DD-r²SCANH run on tetragonal FrSr2F5 in I4/mmm finished: calculated lowest direct band-gap energy E_dir = 10.77 eV
r2SCAN run on cubic RhZnSn in F-43m finished: enthalpy of formation = -0.33 eV per atom
PBEsol run on orthorhombic TiCrRu5Ir in Amm2 finished: polycrystalline longitudinal elastic wave velocity v_l = 6.372 km s⁻¹, polycrystalline shear wave velocity = 3.501 km s⁻¹, Debye temperature from elastic constants = 488.7 K
r²SCAN+SOC run on AgAcPb2Se4 in I4/mmm finished: calculated lowest direct band-gap energy E_dir = 0.211 eV
r2SCAN run on rhombohedral GaAl4P2As3 in R3m finished: electron effective mass = 0.34 m₀
PBEsol+D3(BJ) run on AlPOSe3 in P1 finished: calculated electronic band gap = 1.90 eV
PET-OMAD-S (machine-learned potential) run on monoclinic AlSbAs2 in Cm (remark: without LO-TO splitting) finished: highest-frequency Γ mode without LO–TO splitting = 323 cm-1
rev-vdW-DF2 run on 3R-MoS2 in R3m, uniaxial [11-20] strain of +3% finished: strain averaged over the two transverse directions = -0.736 %
PBEsol run on cubic CaCd2In in Fm-3m finished: ν_H = 0.368
LDA run on trigonal TiTa2Nb3N6 in P3m1 finished: average DOS within approximately ±0.4 eV of the Fermi level = 0.300 states/eV per atom
LDA run on monoclinic Ru2Co2Ni in P2/m finished: magnetization M = 0.70 Bohr magnetons per atom
r2SCAN run on monoclinic Ti6Al2InN3 in C2/m finished: average bond length from In to its 12 closest atoms = 2.953 Å, average bond length from Al to its 12 closest atoms = 2.947 Å
LDA run on trigonal Al2B in P-3m1 finished: enthalpy of formation = 0.00 eV per atom
PBEsol run on monoclinic Cs2AcLaSe4 in P2/m (remark: doubtful) finished: electron effective mass = 0.53 m₀
LDA run on Cs4Ca2Te3S in Cm, +1.5% shear strain between [001] and [010] finished: energy relative to the unstrained structure = -0.032 meV atom⁻¹, shear stress σ_s = 0.021 GPa
PET-MAD-S 1.6 (machine-learned potential) run on Li2PbS3 in Imm2 (remark: without LO-TO splitting) finished: highest-frequency Γ mode without LO–TO splitting = 384 cm-1
r2SCAN run on monoclinic TiTa2NbC2 in Pm finished: length of lattice vector a = 4.938 Å, b = 3.091 Å, c-axis length = 5.378 Å, crystallographic density D_x = 10.66 g cm⁻³, mean nearest-neighbor separation = 2.169 Å, β (conventional cell) = 90.72 deg
PBEsol run on cubic PdMn7 in Fm-3m, ε_biax = -3% in the (001) plane (remark: doubtful; without LO-TO splitting) finished: highest-frequency Γ mode without LO–TO splitting = 341 cm-1
SOGGA run on RuNi2Al2Ge in I4/mmm finished: average DOS within approximately ±0.4 eV of the Fermi level = 0.445 states/eV per atom
PBEsol run on Ag2AuAsSe4 in I-4 finished: average DOS within approximately ±0.2 eV of the Fermi level = 0.259 states/eV per atom
r2SCAN run on orthorhombic BaMgC4 in Cmmm, keeping the CaMgC4 lattice finished: frequency of the lowest Γ-point optical mode (negative values denote imaginary frequencies) = -494.5 cm-1, relative permittivity ε_r (electronic contribution, averaged over directions) = 3.926, orientationally averaged refractive index in the long-wavelength limit = 1.981
PET-OMat-S (machine-learned potential) run on orthorhombic Fe3NiCo2 in Cmmm (remark: without LO-TO splitting) finished: highest-frequency Γ mode without LO–TO splitting = 273 cm-1
TASK run on tetragonal MgLi2SnTe4 in I-4, at 1 GPa finished: calculated electronic band gap = 1.96 eV
PET-OMat-S (machine-learned potential) run on rhombohedral PbCdS2 in R-3m finished: average volume per atom = 23.8 Å³/atom